Simulation summary

compound; system; method; nearest-neighbour N_ads–Ru_surf distance [Å]; nearest-neighbour O_ads–Ru_surf distance [Å]; d(N–N) in the adsorbate [Å]; d_N–O of the adsorbed species [Å]
N2O adsorbed on Ru(0001) with a precoverage of 7.9 CO nm⁻²; in-plane cell area 1.02 nm²; rev-vdW-DF2; 1.99; 2.07; 1.36; 1.36